* 4H-carborundum, sulfur-nitrogen pair (S_C–N_i), 4H polytype, charge +1, on the C site with 4 Si at 1.88 to 1.90 Å: r²SCAN C Bader charge (one atom, 2.9 Å from the defect center) -2.72 e, Si Bader charge (one atom, 2.9 Å from the defect center) 2.72 e, C Bader charge (one atom, 3.1 Å from the defect center) -2.72 e, Si Bader charge (one atom, 3.2 Å from the defect center) 2.72 e, C Bader charge (one atom, 3.3 Å from the defect center) -2.62 e, C Bader charge (one atom, 3.5 Å from the defect center) -2.76 e